Calculated properties

thallium chromium neptunium selenide (Tl3Cr2NpSe6) (C2/m) by r2SCAN+rVV10 → states at the Fermi level per eV per atom of its element (Tl 6s) 0.014, states at the Fermi level per eV per atom of its element (Tl 6p) 0.12, states at the Fermi level per eV per atom of its element (Cr 3d) 0.24, states at the Fermi level per eV per atom of its element (Np 6d) 0.023, states at the Fermi level per eV per atom of its element (Np 5f) 0.71, states at the Fermi level per eV per atom of its element (Se 4p) 0.072
intermetallic Sc5Ir3 (C2/m) by DFT-r2SCAN → states at the Fermi level per eV per atom of its element (Sc 3d) 0.71, states at the Fermi level per eV per atom of its element (Ir 5d) 0.17
intermetallic VRh4Zn2In (P4/mmm) by DFT-r2SCAN → states at the Fermi level per eV per atom of its element (V 3d) 0.84, states at the Fermi level per eV per atom of its element (Rh 4d) 0.34, states at the Fermi level per eV per atom of its element (Zn 3d) 0.006, states at the Fermi level per eV per atom of its element (In 5s) 0.011, states at the Fermi level per eV per atom of its element (In 5p) 0.10
zinc tin bismuth antimonide (ZnSnBiSb) (R3m) by r2SCAN+rVV10 → states at the Fermi level per eV per atom of its element (Zn 3d) 0.009, states at the Fermi level per eV per atom of its element (Sn 5s) 0.062, states at the Fermi level per eV per atom of its element (Sn 5p) 0.055, states at the Fermi level per eV per atom of its element (Bi 6s) 0.004, states at the Fermi level per eV per atom of its element (Bi 6p) 0.30, states at the Fermi level per eV per atom of its element (Sb 5s) 0.018